DFT results

With RPBE ΔSCF on r2SCAN+rVV10 geometries, we obtain for a surface Ni atom (bonded to H and 4 Si, and to Si of the adsorbate; 0.2 Å above the adsorbate-free surface's top heavy atom) beside reacted trisilylamine (split into H7NSi3 (on Ni and Si), H (on Si) and H (on Ni)) on bare NiSi(010), in the setting Pnma, whose b is the shortest axis (coverage 0.89 per nm²) (remark: its lab check passed, but had no case like this; the thin slab distorts; the surface is metastable, as it has a lower form; other products may be lower) a binding energy offset of the nickel 2p3/2 photoemission peak from the substrate's own peak of 0.08 eV.